| formula | system | method | remark | result |
|---|---|---|---|---|
| ScF3(100) at its fivefold site | ligand transfer F* + AlCl(CH3)2 → Cl* + AlF(CH3)2, which hands Cl to a top Sc atom (originally bonded to 5 F; already with 1 Cl in place of as many F), 1.62 nm² cell | ωB97M-V//r2SCAN+rVV10 | not checked against measurements | adsorption energy of the reactant in the initial state, negative when bound -2.23 eV |
| (110) face of rutile SnO2 without adsorbates | ligand transfer O* + SiF4 → O-SiF3* + F*, which hands F to a top Sn atom (originally bonded to 5 O), 1.29 nm² cell | HSE06-D3(BJ)//r2SCAN+rVV10 | not checked against measurements; sensitive to the slab's thickness | adsorption energy of the reactant in the initial state, negative when bound -0.90 eV; reaction energy relative to the separated reactants -1.84 eV; ΔE_rxn (separated reactants → product, most favourable site found) -1.87 eV |
| α-cristobalite SiO2(101) with 4.9 single silanols per nm² | reaction O-H* + Al(NMe2)3 → O-Al(NMe2)2* + HNMe2 (first ligand exchange), 1.63 nm² cell | RPBE//r2SCAN+rVV10 | not checked against measurements | pre-reaction adsorption energy (negative = energetically favorable) -0.16 eV; reaction energy from separated reactants to separated products -0.72 eV; energy of the separated products relative to the separated reactants for the best site identified -1.18 eV; reaction energy from isolated reactants to adsorbed products (before desorption) -1.72 eV; gaseous product desorption energy 1.00 eV |
| OH-passivated Si(111) with one OH per outermost Si atom | etch step (*Si)3Si(OH) + H2O(g) → (*Si)2Si(OH)2 + *SiH (H2O breaking the Si-Si back bond), 1.15 nm² cell | rev-vdW-DF2//r2SCAN+rVV10 | not checked against measurements | energy of adsorption before reaction (negative = favourable) -0.81 eV; product energy relative to the separated reactants -0.43 eV |
| clean Ge(001)-(2×1) surface | reaction SbH3(g) → SbH2* + H* (dissociative adsorption; SbH2 goes to the Ge atom and H to the Sn atom) at the two atoms of one dimer (bare Ge and bare Sn), 2.56 nm² cell | r2SCAN+rVV10 | not checked against measurements | ΔE_ads before reaction (negative if bound) -0.88 eV; reaction energy from separated reactants to product -1.61 eV |
| (100)-oriented Si0.5Ge0.5 with a 2×1 surface whose dimer atoms each carry one H | etch step (*Ge)(*Si)(*SiH)GeF + HF(g) → (*Ge)(*Si)GeF2 + *SiH2 (HF breaking the Ge-Si dimer bond), at the Ge that starts bonded to F at 1.77, Si at 2.40, Si at 2.46 and Ge at 2.44 Å, whose 2.46 Å bond breaks, 1.22 nm² cell | RPBE//r2SCAN+rVV10 | not checked against measurements; one random arrangement of the alloy | energy of adsorption before reaction (negative = favourable) -0.19 eV; product energy relative to the separated reactants -0.27 eV |
| bare AlN(10-10) | etch step NF3(g) → 3 F (each on 1 Al) + N (on 1 Al and 1 N), with the surface's Al-N formed, and Al-N, Al-N and Al-N parted (NF3 breaking its N-F bond), 0.93 nm² cell | rev-vdW-DF2//r2SCAN+rVV10 | not checked against measurements; crowded by its periodic images | energy of adsorption before reaction (negative = favourable) -0.41 eV; product energy relative to the separated reactants -10.02 eV |
| bare InP(110) surface | reaction InMe3 → InMe2* + Me* (dissociative adsorption), 1.47 nm² cell | HSE06-D3(BJ)//r2SCAN+rVV10 | not checked against measurements | ΔE_ads before reaction (negative if bound) -1.53 eV; reaction energy from separated reactants to product -1.73 eV; reaction energy ΔE, separated reactants → product, at the most favorable site found -1.87 eV |
| hydroxylated bixbyite In2O3(111) (3.4 bridging OH nm⁻²) | reaction O-GaEt2* + H2O → O-GaEt(OH)* + C2H6 (co-reactant's ligand exchange; following O-H* + GaEt3 → O-GaEt2* + C2H6; the grafted Ga is bonded to one O and one OH of the surface), 1.78 nm² cell | ωB97M-V//r2SCAN+rVV10 | not checked against measurements | ΔE_ads before reaction (negative if bound) -1.09 eV; reaction energy from separated reactants to separated products -0.77 eV; ΔE_rxn from the separated reactants to the separated products, at the most favourable site found -1.11 eV; reaction energy from separated reactants to adsorbed products, before desorption -1.10 eV; product desorption energy 0.33 eV |
| surface-fluorinated β-Ga2O3(010), 11.6 F nm⁻² | ligand transfer F* + B(OCH3)3 → OCH3* + BF(OCH3)2, which hands OCH3 to a top Ga atom (originally bonded to 3 F and 2 O), 1.37 nm² cell | rev-vdW-DF2//r2SCAN+rVV10 | not checked against measurements; the surface is metastable, as it has a lower form | adsorption energy of the reactant in the initial state, negative when bound -1.63 eV; reaction energy from the separated reactants to the separated products -0.12 eV; reaction energy from the separated reactants to the adsorbed products, before desorption -0.23 eV; E_des of the gaseous product 0.11 eV; reaction energy with the surface in its lowest-energy configuration found, separated reactants to separated products -0.36 eV |
| clean Ge(001)-2×1 | reaction GeH3C4H9(g) → GeH2C4H9* + H* (dissociative adsorption) at neighbouring atoms of two dimers in one row (bare Ge and bare Ge), 2.56 nm² cell | rev-vdW-DF2//r2SCAN+rVV10 | not checked against measurements | ΔE_ads before reaction (negative if bound) -0.59 eV |
| clean InN (11-20) | reaction NH3(g) → NH2* + H* (dissociative adsorption; NH2 goes to the In atom and H to the N atom) at two bonded surface atoms (bare In and bare N), 1.40 nm² cell | r2SCAN+rVV10 | not checked against measurements | ΔE_ads before reaction (negative if bound) -1.56 eV; reaction energy from separated reactants to product -1.38 eV |